formula; space group; system; functional; remark; result
GaN (gallium nitride); -; P_N–Vac_N pair, spin magnetic moments of 1 and 0 μB in charge states +2 and +1, respectively; HSE06 + one-dimensional multiphonon theory; "one charge is never the lowest (negative U); other routes probably dominate; such values missed their lab check badly, and real capture can be far faster"; "direct multiphonon capture cross-section at 300 K (electron capture at charge +2) 6.3e-24 cm²; direct multiphonon capture cross-section at 450 K (electron capture at charge +2) 4e-22 cm²; direct multiphonon capture coefficient at 300 K (electron capture at charge +2) 1.6e-16 cm³/s; activation energy of the capture cross-section near 300 K (electron capture at charge +2) 0.24 eV"
ordered Hf0.5Zr0.5O2; No. 7; point defect Si_Hf, total magnetization (μB): 0 for q = 0, 1 for q = -1, metastable minimum for q = -1; r²SCAN + one-dimensional multiphonon theory with HSE06 coupling; "it has rearranged away from the named sites; from an extrapolated curve; such values missed their lab check badly, and real capture can be far faster"; direct multiphonon capture cross-section at 300 K (electron capture at charge 0) 6.8e-18 cm²
monoclinic HfO2; P21/c; S on O's site next to interstitial H, on the O site with 3 Hf neighbours at a mean 2.08 Å, net spin 1 μB at charge +2 and 0 μB at charge +1; r²SCAN + one-dimensional multiphonon theory with HSE06 coupling; "it has rearranged away from the named sites; one charge is never the lowest (negative U); from an extrapolated curve; other routes probably dominate; such values missed their lab check badly, and real capture can be far faster"; direct multiphonon capture cross-section at 300 K (electron capture at charge +2) 1.4e-24 cm²
anatase TiO2; I41/amd; Mn on Ti's site, net spin 3 μB at charge 0 and 4 μB at charge -1; HSE06 + one-dimensional multiphonon theory; "other routes probably dominate; such values missed their lab check badly, and real capture can be far faster"; "direct multiphonon capture cross-section at 300 K (electron capture at charge 0) 1.1e-19 cm²; direct multiphonon capture cross-section at 150 K (electron capture at charge 0) 1.5e-19 cm²; direct multiphonon capture cross-section at 450 K (electron capture at charge 0) 8.7e-20 cm²; direct multiphonon capture coefficient at 300 K (electron capture at charge 0) 1.3e-12 cm³/s; activation energy of the capture cross-section near 300 K (electron capture at charge 0) -0.01 eV"
4H-SiC; P63mc; N on C's site next to interstitial N, on the hexagonal site of C, net spin 1 μB at charge +1 and 0 μB at charge 0, in a metastable form at charge +1; DD-r²SCAN + one-dimensional multiphonon theory with HSE06 coupling; such values missed their lab check badly, and real capture can be far faster; direct multiphonon capture cross-section at 300 K (hole capture at charge 0) 5e-16 cm²
InGaZnO4 (IGZO); No. 10; N_O–Zn_Ga pair, no cation disorder, O site with first shell of 2 Ga + 2 Zn at mean distance 2.03 Å, net spin moment 1 μB in charge state -1 and 0 μB in charge state -2; HSE06 + one-dimensional multiphonon theory; "the pair isn't bound at some charges; other routes probably dominate; such values missed their lab check badly, and real capture can be far faster"; "direct multiphonon capture cross-section at 300 K (hole capture at charge -2) 4.8e-22 cm²; direct multiphonon capture cross-section at 150 K (hole capture at charge -2) 6.8e-23 cm²; direct multiphonon capture cross-section at 450 K (hole capture at charge -2) 4.7e-21 cm²; direct multiphonon capture coefficient at 300 K (hole capture at charge -2) 3.9e-15 cm³/s; activation energy of the capture cross-section near 300 K (hole capture at charge -2) 0.12 eV"
α-Al2O3; R-3c; As on Al's site, net spin 1 μB at charge -3 and 0 μB at charge -4, in a metastable form at charge -4; HSE06 + one-dimensional multiphonon theory; "one charge is never the lowest (negative U); an unsure charge correction; the repulsion is overstated; depends on where the coupling is taken; such values missed their lab check badly, and real capture can be far faster"; "direct multiphonon capture cross-section at 300 K (electron capture at charge -3) 2.5e-24 cm²; direct multiphonon capture cross-section at 450 K (electron capture at charge -3) 4.9e-23 cm²; direct multiphonon capture coefficient at 300 K (electron capture at charge -3) 4.7e-17 cm³/s; activation energy of the capture cross-section near 300 K (electron capture at charge -3) 0.21 eV"
MgO (magnesium oxide); -; point defect Ag_Mg, spin magnetic moments of 2 and 1 μB in charge states +1 and 0, respectively; HISS + one-dimensional multiphonon theory with HSE06 coupling; "other routes probably dominate; depends on where the coupling is taken; such values missed their lab check badly, and real capture can be far faster"; direct multiphonon capture cross-section at 300 K (hole capture at charge 0) 3.2e-20 cm²
CdTe (cadmium telluride); -; point defect Nb_Cd, spin magnetic moments of 1 and 2 μB in charge states +2 and +1, respectively; HSE06 + one-dimensional multiphonon theory; "other routes probably dominate; depends on where the coupling is taken; such values missed their lab check badly, and real capture can be far faster"; "direct multiphonon capture cross-section at 300 K (hole capture at charge +1) 1.6e-22 cm²; direct multiphonon capture cross-section at 150 K (hole capture at charge +1) 4.2e-23 cm²; direct multiphonon capture cross-section at 450 K (hole capture at charge +1) 2.6e-22 cm²; direct multiphonon capture coefficient at 300 K (hole capture at charge +1) 2.2e-15 cm³/s; activation energy of the capture cross-section near 300 K (hole capture at charge +1) 0.04 eV"
α-quartz germanium dioxide; No. 152; point defect Mg_Ge, total magnetization (μB): 4 for q = +2, 3 for q = +1, metastable minimum for q = +1; HSE06 + one-dimensional multiphonon theory; "it has rearranged away from the named sites; the same atoms are lower as another defect; the spin is unsure; a real capture probably passes through an excited state; the repulsion is overstated; such values missed their lab check badly, and real capture can be far faster"; "direct multiphonon capture cross-section at 300 K (hole capture at charge +1) 1.1e-23 cm²; direct multiphonon capture cross-section at 450 K (hole capture at charge +1) 1.7e-22 cm²; direct multiphonon capture coefficient at 300 K (hole capture at charge +1) 4.1e-17 cm³/s; activation energy of the capture cross-section near 300 K (hole capture at charge +1) 0.19 eV"
monoclinic ZrO2; P21/c; Ag on Zr's site, net spin 1 μB at charge 0 and 0 μB at charge -1; HSE06 + one-dimensional multiphonon theory; "one charge is never the lowest (negative U); the same atoms are lower as another defect; the host also self-traps holes; from an extrapolated curve; near or past the s-wave limit, so it only shows fast capture; such values missed their lab check badly, and real capture can be far faster"; "direct multiphonon capture cross-section at 300 K (hole capture at charge -1) 1.3e-14 cm²; direct multiphonon capture cross-section at 150 K (hole capture at charge -1) 2.8e-14 cm²; direct multiphonon capture cross-section at 450 K (hole capture at charge -1) 7.5e-15 cm²; direct multiphonon capture coefficient at 300 K (hole capture at charge -1) 8.1e-08 cm³/s; activation energy of the capture cross-section near 300 K (hole capture at charge -1) -0.03 eV"
rutile tin dioxide; -; point defect Zn_Sn, spin magnetic moments of 1 and 0 μB in charge states -1 and -2, respectively; HISS + one-dimensional multiphonon theory with HSE06 coupling; "other routes probably dominate; depends on where the coupling is taken; such values missed their lab check badly, and real capture can be far faster"; direct multiphonon capture cross-section at 300 K (electron capture at charge -1) 5.6e-22 cm²
Si (silicon); -; point defect Cd_Si, spin magnetic moments of 1 and 0 μB in charge states -1 and -2, respectively; HISS + one-dimensional multiphonon theory with HSE06 coupling; such values missed their lab check badly, and real capture can be far faster; direct multiphonon capture cross-section at 300 K (electron capture at charge -1) 1.2e-18 cm²
β-Si3N4; P63/m; Ti on Si's site next to a vacancy of N, on the N site with 3 Si neighbours at a mean 1.73 Å, net spin 0 μB at charge +3 and 1 μB at charge +2, in a metastable form at charge +2; HISS + one-dimensional multiphonon theory with HSE06 coupling; "it has rearranged away from the named sites; one charge is never the lowest (negative U); the repulsion is overstated; such values missed their lab check badly, and real capture can be far faster"; direct multiphonon capture cross-section at 300 K (hole capture at charge +2) 2e-24 cm²
c-indium oxide; -; point defect Os_In, In site with 6 O ligands, mean bond length 2.18 Å, net spin moment 3 μB when the charge is +2 and 2 μB when it is +1; r²SCAN + one-dimensional multiphonon theory with HSE06 coupling; "the host also self-traps holes; the repulsion is overstated; such values missed their lab check badly, and real capture can be far faster"; direct multiphonon capture cross-section at 300 K (hole capture at charge +1) 1.9e-24 cm²
zinc-blende ZnS; No. 216; point defect H_i, spin magnetic moments of 0 and 1 μB in charge states +1 and 0, respectively; DD-r²SCAN + one-dimensional multiphonon theory with HSE06 coupling; "a lower electronic state was found; one charge is never the lowest (negative U); one vibration describes it poorly; from an extrapolated curve; other routes probably dominate; such values missed their lab check badly, and real capture can be far faster"; direct multiphonon capture cross-section at 300 K (electron capture at charge +1) 6e-16 cm²
ZnSe (zinc selenide); -; point defect Ge_Zn, spin magnetic moments of 0 and 1 μB in charge states +2 and +1, respectively; HSE06 + one-dimensional multiphonon theory; "from an extrapolated curve; other routes probably dominate; such values missed their lab check badly, and real capture can be far faster"; "direct multiphonon capture cross-section at 300 K (electron capture at charge +2) 4.1e-16 cm²; direct multiphonon capture cross-section at 150 K (electron capture at charge +2) 1.9e-17 cm²; direct multiphonon capture cross-section at 450 K (electron capture at charge +2) 2.4e-15 cm²; direct multiphonon capture coefficient at 300 K (electron capture at charge +2) 1.3e-08 cm³/s; activation energy of the capture cross-section near 300 K (electron capture at charge +2) 0.12 eV"
β-Ga2O3; C2/m; Ti on Ga's site next to a vacancy of O, on the Ga site with 6 O neighbours at a mean 2.00 Å and the O site with 3 Ga neighbours at a mean 1.87 Å, net spin 0 μB at charge +1 and 1 μB at charge 0; HISS + one-dimensional multiphonon theory with HSE06 coupling; "the pair isn't bound at some charges; from an extrapolated curve; such values missed their lab check badly, and real capture can be far faster"; direct multiphonon capture cross-section at 300 K (electron capture at charge +1) 1.2e-14 cm²
GaAs (gallium arsenide); -; N_As–H_i pair, total magnetization (μB): 1 for q = 0, 0 for q = -1, metastable minimum for q = -1; HISS + one-dimensional multiphonon theory with HSE06 coupling; such values missed their lab check badly, and real capture can be far faster; direct multiphonon capture cross-section at 300 K (electron capture at charge 0) 1.6e-14 cm²
tetragonal strontium titanate; No. 140; point defect Mn_Ti, spin magnetic moments of 4 and 5 μB in charge states -1 and -2, respectively; r²SCAN + one-dimensional multiphonon theory with HSE06 coupling; "the carrier changes its orbital on the way; one charge would lose its carrier to a band; depends on the cell's size; may include a distortion of the host itself; from an extrapolated curve; such values missed their lab check badly, and real capture can be far faster"; direct multiphonon capture cross-section at 300 K (electron capture at charge -1) 1e-20 cm²
ZrSiO4 (zirconium silicate); No. 141; point defect Vac_Si, total magnetization (μB): 0 for q = -2, 1 for q = -3, metastable minimum for q = -3; HSE06 + one-dimensional multiphonon theory; "one charge is never the lowest (negative U); the repulsion is overstated; such values missed their lab check badly, and real capture can be far faster"; "direct multiphonon capture cross-section at 300 K (electron capture at charge -2) 3.1e-22 cm²; direct multiphonon capture cross-section at 150 K (electron capture at charge -2) 2.2e-24 cm²; direct multiphonon capture cross-section at 450 K (electron capture at charge -2) 3.1e-21 cm²; direct multiphonon capture coefficient at 300 K (electron capture at charge -2) 1.7e-15 cm³/s; activation energy of the capture cross-section near 300 K (electron capture at charge -2) 0.16 eV"
BN; F-43m; Cr on B's site, net spin 4 μB at charge -1 and 5 μB at charge -2; r²SCAN + one-dimensional multiphonon theory with HSE06 coupling; such values missed their lab check badly, and real capture can be far faster; direct multiphonon capture cross-section at 300 K (electron capture at charge -1) 1.1e-18 cm²
zinc-blende Si0.5Ge0.5; No. 216; C_Si–Vac_Ge pair, ordered alloy, total magnetic moment 1 μB for q = -1 and 0 μB for q = -2; DD-r²SCAN + one-dimensional multiphonon theory with HSE06 coupling; "the same atoms are lower as another defect; such values missed their lab check badly, and real capture can be far faster"; direct multiphonon capture cross-section at 300 K (electron capture at charge -1) 4.6e-16 cm²
zinc-blende boron arsenide; -; point defect H_i, total magnetization (μB): 1 for q = 0, 0 for q = -1, metastable minimum for q = 0; DD-r²SCAN + one-dimensional multiphonon theory with HSE06 coupling; "from an extrapolated curve; such values missed their lab check badly, and real capture can be far faster"; direct multiphonon capture cross-section at 300 K (electron capture at charge 0) 5.5e-20 cm²
AlN (aluminum nitride); -; point defect Cr_Al, spin magnetic moments of 1 and 2 μB in charge states +2 and +1, respectively; DD-r²SCAN + one-dimensional multiphonon theory with HSE06 coupling; "depends on where the coupling is taken; such values missed their lab check badly, and real capture can be far faster"; direct multiphonon capture cross-section at 300 K (hole capture at charge +1) 2e-22 cm²
GaP (gallium phosphide); -; point defect Pt_Ga, spin magnetic moments of 1 and 0 μB in charge states 0 and -1, respectively; DD-r²SCAN + one-dimensional multiphonon theory with HSE06 coupling; "the spin is unsure; a lower electronic state was found; from an extrapolated curve; other routes probably dominate; such values missed their lab check badly, and real capture can be far faster"; direct multiphonon capture cross-section at 300 K (hole capture at charge -1) 9.9e-22 cm²
ZnO (zinc oxide); -; Vac_O–Vac_Zn pair, spin magnetic moments of 1 and 0 μB in charge states +1 and 0, respectively; HISS + one-dimensional multiphonon theory with HSE06 coupling; "near or past the s-wave limit, so it only shows fast capture; such values missed their lab check badly, and real capture can be far faster"; direct multiphonon capture cross-section at 300 K (hole capture at charge 0) 7.7e-14 cm²